First-principles data

PdPtGe (space group P63mc), neutral Pd vacancy, 36-atom cell by HSE06 -> DOS near EF (about ±0.4 eV) 0.265 states/eV per atom
Y2Rh2Zn (space group Immm, #71), (100) surface plane, 10.2 Å film by r²SCAN+D3(BJ) -> surface energy 1.73 J m⁻²
auricupride (AuCu3), Be-on-Au substitution, 1 in 8 by PBEsol -> ΔE_sub 0.49 eV
BaSrY2F10 (space group C2/m, #12) by r²SCAN (remark: doubtful) -> hole effective mass (harmonic mean over directions) 2.643 m₀
rhodium(III) sulfide (space group Pbcn, #60), O-on-S substitution (site 1 of 2), 1 in 24 by r²SCAN -> ΔE_sub 0.23 eV
LiCuAg2ZrSe4 (space group P-42m) by PBEsol -> hole effective mass (harmonic mean over directions) 0.696 m₀
ScNi4Au (space group F-43m, #216), neutral Ni-on-Au antisite defect, 24-atom cell, from the pure elements by optB88-vdW (remark: doubtful: it includes the strain energy of another functional's geometry) -> energy of formation 0.80 eV
Mn3Pd4Zn (space group I4/mmm, #139), In-on-Zn substitution, 1 in 4 by r²SCAN+rVV10 -> DOS near EF (about ±0.4 eV) 0.308 states/eV per atom, near-EF spin polarization 3.44 %, total magnetization of the cell 0.269 μ_B, largest local spin magnetic moment μ_spin 4.255 μ_B
TiMnO4 (space group Cccm, #66) by HISS -> computed largest energy gap near the Fermi level 3.850 eV, computed electronic gap between occupied and empty levels 3.850 eV, largest local spin magnetic moment μ_spin 2.772 μ_B
Li2PdI6 (space group P-31m, #162) by rVV10 -> E_form -0.95 eV atom⁻¹
Ga3AlSeTe5 (space group Cm, #8), As-on-Te substitution (site 2 of 5), 1 in 15 by HSE06 -> computed largest energy gap near the Fermi level 1.458 eV, computed electronic gap between occupied and empty levels 0.000 eV
CsCd4P3 (space group P4/mmm, #123), neutral H in an interstitial position, 32-atom cell, from the pure elements by rSCAN (remark: doubtful: it includes the strain energy of another functional's geometry) -> energy of formation 0.75 eV
In4PAsSb2 (space group I-42m, #121), Sn-on-In substitution, 1 in 16 by HSEsol -> largest local spin magnetic moment μ_spin 0.066 μ_B
Ba8AuAg3 (space group R-3m, #166) by r²SCAN -> lattice constant a 9.676 Å, c 22.95 Å
V6MoRu (space group P4/mmm, #123), Ti-on-vanadium substitution (site 1 of 3), 1 in 24 by BEEF-vdW (remark: doubtful: it includes the strain energy of another functional's geometry) -> ΔE_sub 0.31 eV
YGa2AlN4 (space group Pmm2) by rSCAN -> computed energy gap 2.06 eV
Na3LiRu4O8 (space group C2/m) by PBEsol -> mean atomic volume 9.4 Å³/atom
RuSbP (space group Pmn21, #31), neutral Ru monovacancy, 24-atom cell, from the pure elements by PBEsol -> energy of formation 3.21 eV
ZrSnS3Se (space group Cm) by HSE12s -> DOS near EF (about ±0.4 eV) 0.042 states/eV per atom
Hf3Nb3TiC7 (space group Cm, #8) by rev-vdW-DF2 -> DOS near EF (about ±0.4 eV) 0.259 states/eV per atom
WCr4 (space group I4/m, #87), (110) surface plane, 13.7 Å film by LDA -> DOS near EF (about ±0.2 eV) 0.824 states/eV per atom
Mg14InSn (space group P4/mmm, #123), neutral Mg monovacancy (site 3 of 5), 32-atom cell by HSEsol -> DOS near EF (about ±0.4 eV) 0.355 states/eV per atom
Pb6Se5Te (space group C2/m, #12), (010) surface plane, 19.6 Å film by revTPSS -> computed energy gap 0.38 eV
Ba2LiOsO6 (space group Fm-3m, #225), neutral Ba monovacancy, 40-atom cell by r²SCAN+rVV10 -> DOS near EF (about ±0.4 eV) 0.426 states/eV per atom
WMoS3Te (space group Cm, #8) by LDA -> hole effective mass (harmonic mean over directions) 0.985 m₀
Hf4O (space group Fdd2) by PBEsol -> mean atomic volume 17.8 Å³/atom
Cr3Au5 (space group Cmmm, #65) by MS0 (remark: not the ground state) -> DOS near EF (about ±0.4 eV) 0.622 states/eV per atom, near-EF spin polarization 44.93 %, largest local spin magnetic moment μ_spin 3.839 μ_B
ordered CaTe0.75Se0.25 (space group Pm-3m, #221), neutral Te-on-Se antisite defect, 32-atom cell by HISS -> computed largest energy gap near the Fermi level 2.729 eV, computed electronic gap between occupied and empty levels 2.729 eV
FeRh2Al8 (space group Immm, #71), (001) surface plane, 10.7 Å film by r²SCAN+rVV10 (remark: not the ground state) -> near-EF spin polarization -3.58 %, largest local spin magnetic moment μ_spin 1.714 μ_B
NbRh3 (space group Pm-3m), Al substituting for Rh, 8.33% Al by r²SCAN -> mean distance between the dopant and its 12 nearest neighbours 2.752 Å, lattice volume change on a per-atom basis 0.494 %
PdNi2B (space group Cmcm, #63), Cl-on-B substitution, 1 in 6 by r²SCAN -> ΔE_sub 2.87 eV
Ag3Cu2 (space group R-3m, #166), neutral Ag monovacancy (next to 9 Ag and 3 Cu), 35-atom cell by r²SCAN+rVV10 -> DOS near EF (about ±0.4 eV) 0.271 states/eV per atom